When polar orthorhombic (space group No. 29) Hf₀.₅Zr₀.₅O₂ co-substituted with Ga (3.12% of cation sites) and Sc (3.12% of cation sites) plus compensating O-site vacancies (1.56% of O sites) (stress-free, one quasi-random Hf15Zr15GaScO63 cell, uniform polarization reversal with the polar and spacer layers swapping roles) is calculated with r2SCAN+rVV10 (remark: not checked against measurements), the total energy change on polarization reversal with the dopant configuration frozen is 19.7 meV per formula unit and the ferroelectric polarization P_s along c, half of the total reversal 2P_s is 48.3 μC/cm2. When polar orthorhombic (Pca21) Hf₀.₅Zr₀.₅O₂ with Sc on 12.5% of the cation sites and Ta on 12.5% of the cation sites (stress-free, one quasi-random Hf12Zr12Sc4Ta4O64 cell, uniform polarization reversal with the polar and spacer layers swapping roles) is calculated with DFT (r2SCAN) (remark: not checked against measurements), the total energy change on polarization reversal with the dopant configuration frozen is 1.5 meV per formula unit and the ferroelectric polarization P_s along c, half of the total reversal 2P_s is 52.2 μC/cm2.